[RPBE//rev-vdW-DF2] Ni₂Al₃ (011̄1) surface (space group #164), outer planes as cut: Ni/Al/Al/Ni at depths of 0.0/0.4/1.4/1.8 Å, axes: 4.0 × 4.0 × 4.9 Å (remark: not checked against measurements): E_surf (at mid-range chemical potentials) = 2.22 J/m^2
[HSE06 on r²SCAN geometries] amorphous In-Ga-Zn oxide (In:Ga:Zn = 5:1:6), Zn atom (bonded to 5 O; 3.35 Å from the defect) at interstitial H (charge -1; as H on metal; nearest metals In at 1.9 Å, Zn at 1.9 Å, Zn at 3.0 Å, In at 3.1 Å and In at 3.3 Å) (remark: such values missed their lab check; a learned potential made the glass; usually not the lowest form at this charge; the sign means little, as η is near 1): ⁶⁷Zn quadrupolar coupling constant C_Q = -16.7 MHz